Calculated properties

Rb2ZrI3Br3 in R3m, rhombohedral, SL with (m, n) = (1, 1)
functional: PBEsol
formation energy: -1.6 eV atom⁻¹

NbVSe4 in R3m, rhombohedral, SL with (m, n) = (2, 2)
functional: rev-vdW-DF2
formation energy: -0.8 eV atom⁻¹

CsSrSb in P4/nmm, tetragonal
functional: r2SCAN
formation energy: -1.0 eV atom⁻¹

Ta5V5Ru2 in Pmmm, orthorhombic, SL with (m, n) = (1, 1)
functional: PET-MAD-S 1.6 (machine-learned potential)
formation energy: -0.2 eV atom⁻¹